Sc3SbIn2F14 (Imm2) | PBEsol | formation energy: -3.1 eV/atom
γ-trititanium pentaoxide, -3.6% uniaxial strain along [100], other dimensions held | PBEsol | density of states within about 0.4 eV of the Fermi level: 0.622 states/eV per atom | energy relative to the unstrained cell: 11.35 meV/atom | uniaxial stress, positive in tension: -9.682 GPa
SrHfSn2O6 (F-43m, #216) | LDA (remark: doubtful) | hole mass (harmonic mean over directions): 0.973 m_e
Ca3Mn2CoRu3Sb6 (F222) | MACE-MPA-0 (machine-learned potential) (remark: without LO-TO splitting) | highest zone-center phonon frequency: 225 cm-1
Co2Ru4Ni6Cu3 (C2/m) | N12 | net magnetic moment: 0.1 μB/atom
SrPbZn2O2S2 (P3m1), +1.2% uniaxial strain along [11-20] | DD-r2SCANH | onset of strong absorption (10 per μm): 4.422 eV | reflectance at 589 nm: 15.93 % | refractive index at 589 nm: 2.329 | extinction coefficient at 589 nm: 0.000 | refractive index at 193 nm: 2.676 | extinction coefficient at 193 nm: 1.080
Ti2Nb4Ni9 (C2/m, #12) | PBEsol | lowest optical phonon at the zone centre (negative if imaginary): 101.3 cm⁻¹
TaVW2C3 (R3m) | PET-OMat-S (machine-learned potential) | volume: 11 Å³/atom
germanium(II) selenide (P63/mmc, #194) | LDA | density of states within about 0.2 eV of the Fermi level: 0.151 states/eV per atom | mean Fermi velocity: 6.109 10⁵ m/s
MgCu2-type ZrW2 | SCAN | density of states within about 0.2 eV of the Fermi level: 0.433 states/eV per atom
1T-VS2 (P-3m1) | LDA (VWN) | density of states within about 0.2 eV of the Fermi level: 0.731 states/eV per atom | mean Fermi velocity: 3.139 10⁵ m/s
C4Cl3CoO4Si (R3, #146), -0.75% uniaxial strain along [11-20] | rVV10 | mean electron effective mass: 3.50 m_e
face-centered cubic platinum, -1.2% uniaxial strain along [001] | r²SCAN | density of states within about 0.2 eV of the Fermi level: 1.758 states/eV per atom | mean Fermi velocity: 4.280 10⁵ m/s | energy relative to the unstrained cell: 0.479 meV/atom | uniaxial stress, positive in tension: -1.207 GPa
Cd4Cu2S5O (C2/m, #12) | PBEsol | shortest distance from S to its first shell of neighbours: 2.270 Å | longest distance from S to its first shell of neighbours: 2.294 Å
RbTlSc2Te4 (P-6m2, #187) | SevenNet-0 (machine-learned potential) | formation energy: -1.1 eV/atom
monostrontium ruthenate (P63mc, #186), at 5 GPa | PBEsol+DMFT | largest lasting moment of a d shell in the paramagnet: 0.693 μB | largest instantaneous moment of a d shell: 1.637 μB | mass enhancement of the quasiparticles: 1.814
Ga5Al2As4Sb3 (R3m, #160) | PET-OMAD-S (machine-learned potential) (remark: without LO-TO splitting) | highest zone-center phonon frequency: 355 cm-1
CoSn4 (P4/nbm, #125), +0.5% biaxial strain in the (001) plane | HISS | volume: 22 Å³/atom
Si3Ge5 (P-43m, #215) | GFN1-xTB (tight binding) | volume: 23 Å³/atom
CrNi2Ga (P4/mmm, #123) | PBEsol | volume: 12 Å³/atom
Sr2NiTeO6 (Immm, #71), spins up-up-down | HSE06 | net magnetic moment: 0.1 μB/atom
CoNiGeSi (Pm), -1% biaxial strain in the (001) plane | r²SCAN | density of states within about 0.2 eV of the Fermi level: 0.323 states/eV per atom | energy relative to the unstrained cell: 2.568 meV/atom | mean in-plane stress, positive in tension: -3.241 GPa
Ag2MnSeO6 (R3) | r²SCAN (remark: doubtful) | hole mass (harmonic mean over directions): 2.257 m_e
silicon(IV) selenide (P63/mmc, #194) | rVV10 (remark: doubtful) | density of states within about 0.2 eV of the Fermi level: 0.468 states/eV per atom